First-principles data

With DFT-r2SCAN, we obtain for full-Heusler Co2FeGe(111) surface (a half layer of Fe termination above Co) a Fe magnetic moment (topmost sites, within atomic spheres) of 3.09 Bohr magnetons and a Co magnetic moment (topmost sites, within atomic spheres) of 1.62 Bohr magnetons. With r²SCAN+U, we obtain for Bi2InCrO6(10-1) surface [P21/c] (O termination above O) a Cr magnetic moment (topmost sites, within atomic spheres) of 2.37 Bohr magnetons. Calculations on Fe4Al3Ge(110) surface [P4/mmm] (Fe4Al3Ge termination above Fe4Al3Ge) with DFT-r2SCAN yield a Fe magnetic moment (topmost sites, within atomic spheres) of 2.60 Bohr magnetons. With r²SCAN+U, we obtain for BaSrMnWO6(110) surface [F-43m] (2 O termination above BaSrMnWO2) a Mn magnetic moment (topmost sites, within atomic spheres) of 3.94 Bohr magnetons.